Task: estimate the G0W0@r2SCAN + r2SCAN relaxation energies result for Sb on the S site in zincblende CdS (F-43m) (remark: a charge may not be stable; an unsure finite-size correction; may be too deep; not converged with the cell's size; not checked against measurements).
Answer: ε(+5/+3) − Ev 0.12 eV

Q: What does DFT-HSE06 give for Ta on the Te site in paratellurite (O2Te) (remark: spin-orbit coupling matters here, and is left out; less sure for a partly filled d or f shell; the host's gap may be too narrow; this method missed its lab check)?
A: The ε(+1/-1) − Ev is 2.52 eV and the Ec − ε(+1/-1) is 1.68 eV.

Q: What does DFT-r2SCAN give for nitrogen substituting for oxygen in amorphous Ga2O3 (at an O site originally bonded to Ga at 1.81 Å, Ga at 1.89 Å, Ga at 1.90 Å) (remark: a learned potential made the glass; not checked against measurements, and a related check on crystals missed; one site in one model)?
A: The ε(+1/-1) − Ev is 1.36 eV.

Task: estimate the DD-r2SCAN result for a vacancy of O in bixbyite In2O3 (Ia-3) (net spin 0 μB at charge +2 and 1 μB at charge +1).
Answer: ε(+2/+1) − Ev 3.05 eV and Ec − ε(+2/+1) 0.47 eV

Task: estimate the DFT-HSE06 result for interstitial Mo in cubic GaSb (remark: an unsure finite-size correction; a lower state may be missing; spin-orbit coupling matters here, and is left out; less sure for a partly filled d or f shell; a charge may not be stable; this method missed its lab check).
Answer: ε(+2/+1) − Ev 0.04 eV and Ec − ε(+2/+1) 0.84 eV

Task: estimate the HISS result for a C-vacancy complex (C_Ge–V_Ge) in Ge-I (net spin 2 μB at charge -2 and 1 μB at charge -3) (remark: the spin is unsure; this method missed its lab check).
Answer: ε(-2/-3) − Ev 0.83 eV and Ec − ε(-2/-3) 0.23 eV

Q: What does r2SCAN+rVV10 with HSE06 band edges + a polaron self-interaction correction give for Sn on the Te site in cubic CdTe (remark: spin-orbit coupling matters here, and is left out; may be too deep; a charge may not be stable)?
A: The ε(-1/-2) − Ev is 1.50 eV and the Ec − ε(-1/-2) is 0.07 eV.

Q: What does DD-r2SCAN give for vanadium (V, which isn't a vacancy) on Hf's site in monoclinic HfO2 (P21/c) (net spin 1 μB at charge 0 and 2 μB at charge -1)?
A: The ε(0/-1) − Ev is 2.65 eV and the Ec − ε(0/-1) is 3.93 eV.

Q: What does DFT-r2SCAN give for interstitial O in amorphous In-Ga oxide (In:Ga = 1:2) (at a site where it rests at charge 0 as a peroxide ion, with O bonded to Ga at 1.95 Å, In at 2.36 Å, and O bonded to Ga at 1.91 Å, In at 2.17 Å) (remark: a learned potential made the glass; not checked against measurements, and a related check on crystals missed; one site in one model; includes a lasting rearrangement of the glass)?
A: The ε(0/-2) − Ev is 0.55 eV.

Task: estimate the dielectric-dependent range-separated hybrid r2SCAN result for an adatom of C on free-standing monolayer 2H-MoSe2 (remark: the same atoms are lower as another defect; such values missed their lab check).
Answer: ε(+2/+1) − Ev 0.12 eV, Ec − ε(+2/+1) 2.32 eV, CTL (+2/+1) w.r.t. vacuum -5.87 eV, ε(+1/0) − Ev 0.92 eV, Ec − ε(+1/0) 1.51 eV and CTL (+1/0) w.r.t. vacuum -5.06 eV

Q: What does r2SCAN+rVV10 with HSE06 band edges give for Cu on the Mo site in 3R-MoS2 (remark: less sure for a partly filled d or f shell; this method missed its lab check)?
A: The ε(0/-1) − Ev is 0.47 eV, the Ec − ε(0/-1) is 0.96 eV, the ε(-1/-2) − Ev is 1.07 eV and the Ec − ε(-1/-2) is 0.35 eV.

Task: estimate the r2SCAN with HSE06 band edges result for As on the O site in monoclinic O2Zr (P21/c) (on the 4e site with 3 Zr + 1 O neighbours at a mean 2.21 Å) (remark: the host's gap may be too narrow; this method missed its lab check).
Answer: ε(+3/+1) − Ev 2.68 eV, Ec − ε(+3/+1) 2.53 eV, ε(+1/-1) − Ev 3.42 eV and Ec − ε(+1/-1) 1.79 eV

Q: What does HISS give for Ge on C's site next to a vacancy of C in C (Fd-3m) (net spin 1 μB at charge +1 and 2 μB at charge 0) (remark: this method missed its lab check)?
A: The ε(+1/0) − Ev is 0.38 eV and the Ec − ε(+1/0) is 5.64 eV.

Q: What does DD-RSH-CAM give for Mg on the Nb site in B-Nb2O5?
A: The ε(-1/-2) − Ev is 1.70 eV, the Ec − ε(-1/-2) is 3.27 eV, the ε(-2/-3) − Ev is 2.28 eV and the Ec − ε(-2/-3) is 2.69 eV.

Task: estimate the r2SCAN+rVV10 + spin-orbit coupling result for Sb on Sn's site beside a vacancy of S in free-standing monolayer 1T-SnS2 (remark: such values missed their lab check).
Answer: ε(0/-1) − Ev 1.83 eV, Ec − ε(0/-1) 0.13 eV and CTL (0/-1) w.r.t. vacuum -5.28 eV

Task: estimate the PBEsol on r2SCAN geometries result for interstitial Mo in amorphous SiBCN containing 8% H (mean over cells' lowest sites) (remark: not checked against measurements; the glass is a bond-switching model; charge or spin leaves the guest in some cells; the guest binds to a flaw of the glass in some cells; this method may prefer other sites; a charge between them is left out, as it didn't stay on the guest; inside a band).
Answer: ε(+4/+2) − Ev -0.43 eV

Q: What does DFT-HSE06 give for Pb on W's site in 2H-WS2 (P63/mmc) (remark: spin-orbit coupling matters here, and is left out; a lower state may be missing)?
A: The ε(0/-1) − Ev is 0.32 eV and the Ec − ε(0/-1) is 1.27 eV.

Task: estimate the DFT-HSE06 result for Zr on the C site in 4H-CSi (on the 2a site with 4 Si neighbours at a mean 1.89 Å) (remark: less sure for a partly filled d or f shell; the host's gap may be too narrow).
Answer: ε(+3/+2) − Ev 0.84 eV, Ec − ε(+3/+2) 2.30 eV, ε(+2/+1) − Ev 1.64 eV, Ec − ε(+2/+1) 1.50 eV, ε(+1/0) − Ev 2.42 eV and Ec − ε(+1/0) 0.72 eV

Q: What does DFT-HSE06 give for interstitial N in ferroelectric LiNbO3 (remark: a lower state may be missing; the host's gap is unsure; this method missed its lab check)?
A: The ε(+2/0) − Ev is 2.69 eV, the Ec − ε(+2/0) is 2.54 eV, the ε(0/-1) − Ev is 3.34 eV, the Ec − ε(0/-1) is 1.89 eV, the ε(-1/-3) − Ev is 4.34 eV and the Ec − ε(-1/-3) is 0.89 eV.

Task: estimate the DD-RSH-CAM result for Al on the Ge site in alpha-quartz GeO2 (P3121) (remark: the host's gap may be too wide; this method missed its lab check).
Answer: ε(0/-1) − Ev 3.50 eV and Ec − ε(0/-1) 5.17 eV

Task: estimate the DD-r2SCAN result for interstitial C in zinc-blende SiGe (F-43m) (an ordered alloy, net spin 0 μB at charge 0 and 1 μB at charge -1).
Answer: ε(0/-1) − Ev 0.78 eV and Ec − ε(0/-1) 0.31 eV

Q: What does G0W0@r2SCAN + r2SCAN relaxation energies give for interstitial Pt in N2OSi2 (Cmc21) (remark: a lower state may be missing; spin-orbit coupling matters here, and is left out; less sure for a partly filled d or f shell; the host's gap may be too narrow; not converged with the cell's size; not checked against measurements)?
A: The ε(+1/0) − Ev is 2.90 eV and the ε(0/-2) − Ev is 5.04 eV.

Task: estimate the G0W0@r2SCAN + r2SCAN relaxation energies result for P on the N site in β-N4Si3 (on the 6h site with 3 Si neighbours at a mean 1.74 Å) (remark: a charge may not be stable; the carriers may be the host's own; the host's gap may be too narrow; not converged with the cell's size; not checked against measurements).
Answer: ε(+2/+1) − Ev 0.30 eV

Task: estimate the G0W0@r2SCAN + r2SCAN+rVV10 relaxation energies result for Ti on the B site in h-BN (remark: less sure for a partly filled d or f shell; the host's gap may be too narrow; not converged with the cell's size; not checked against measurements).
Answer: ε(+1/0) − Ev 3.51 eV